Simulation summary

| Crystal | Space group | Theory | Result |
|---|---|---|---|
| triclinic C$_{16}$H$_{36}$N$_4$NiO$_4$P$_2$S$_4$ | P$\bar{1}$ | r2SCAN+rVV10 | C 2p orbital occupancy per atom 2.9; normalized first moment of the occupied C 2p projected density of states about the VBM -5.61 eV; P 3p orbital occupancy per atom 1.3; normalized first moment of the occupied P 3p projected density of states about the VBM -7.21 eV; O 2p orbital occupancy per atom 4.5; normalized first moment of the occupied O 2p projected density of states about the VBM -5.37 eV |
| ZrPd2Pt5 | I4/mmm | r²SCAN | interband imaginary permittivity ε″ at 3 eV 16; interband imaginary permittivity ε″ at 5 eV 7.7 |
| tetragonal Ba$_2$Ga$_3$InMg$_4$ | P$\bar{4}$m2 | r²SCAN | calculated electronic band gap 0.00 eV |
| orthorhombic Au$_3$Zn$_2$ | Fdd2 | r²SCAN | EFG V$_{zz}$ (Zn) -2.12 ×10²¹ V/m²; zinc electric field gradient (EFG) asymmetry parameter 0.83; abs(C$_Q$) for Zn 6.26 MHz; highest nuclear quadrupole resonance frequency of zinc 1.70 MHz |
| tetragonal Pt$_9$VZn$_2$ | P4/mmm | r²SCAN | calculated electronic band gap 0.00 eV |
| monoclinic Cu$_2$Sb (dicopper antimonide) | C2/m | r2SCAN+rVV10 | volume-normalized absorption cross section of a small nanosphere in water (400–700 nm) 17 μm²/μm³; volume-normalized absorption cross section of a small nanosphere in water (700–1350 nm) 3.6 μm²/μm³ |
| monoclinic GeSSe$_2$Tl$_2$ | C2/m | r2SCAN+rVV10 shifted to the HSE06 gap | real part of the refractive index for E ∥ b at 589 nm 3.10; refractive index at 589 nm at 21° to the c axis 3.40; RI at 589 nm (vibration direction 53° from a) 3.75 |
| orthorhombic GeLaSn | Cmcm | r²SCAN | La 5d partial density of states at the Fermi level per eV per La atom 0.75; La 4f partial density of states at the Fermi level per eV per La atom 0.11; Sn 5s partial density of states at the Fermi level per eV per Sn atom 0.069; Sn 5p partial density of states at the Fermi level per eV per Sn atom 0.57; Ge 4s partial density of states at the Fermi level per eV per Ge atom 0.038; Ge 4p partial density of states at the Fermi level per eV per Ge atom 0.27 |